Calculated properties

formula  system  theory  remark  result
freestanding (111)-oriented ZrO2 thin film 5 cation layers thick, cut from the ferroelectric orthorhombic Pca2_1 phase  polar c axis, +3% in-plane biaxial strain, unpassivated  r2SCAN+rVV10  not checked against measurements; includes the effect of the field from its faces' net charge  surface excess energy per unit area, averaged over both sides and referenced to the equally strained crystal 1.590 J m⁻²; total energy minus that of the strain-free bulk P21/c structure 576.3 meV per cation
freestanding (111)-oriented HfO2 thin film 2 cation layers thick, cut from the ferroelectric orthorhombic Pca2_1 phase  polar axis along c, 4 × (O → 2 F) per face per 45 Å² cell, face polarity as cut  r2SCAN+rVV10  not checked against measurements; the film left that phase as it relaxed, and what it became depends on the search; the phase may yet survive in DFT  surface excess energy per unit area, averaged over the top and bottom surfaces and referenced to the crystal and free HF and H2O at 0 K -0.998 J m⁻²; relative energy ΔE with the bulk m-phase (P21/c) and isolated HF and H2O at 0 K as reference states -654.6 meV per cation; substitution energy per O replaced with 2 F, relative to the clean slab, with HF as reactant and H2O as by-product (negative if exothermic) -1.823 eV; vacuum level on the side the polarization points toward minus that on the opposite side -0.26 eV
a free-standing (100) film of 2 cation layers cut from polar orthorhombic (Pca21) Hf0.5Zr0.5O2  polar axis c, Hf and Zr in alternate planes, in-plane lattice relaxed, with areas as cut, bare, faces named by its polarization as cut  LDA on r2SCAN+rVV10 geometries  not checked against measurements; the film left that phase as it relaxed, and what it became depends on the search  surface excess energy per unit area relative to the parent crystal, averaged over both sides 1.023 J m⁻²; energy above the bulk monoclinic (P21/c) polymorph 857.4 meV per cation; vacuum level on the side the polarization points toward minus that on the opposite side 0.00 eV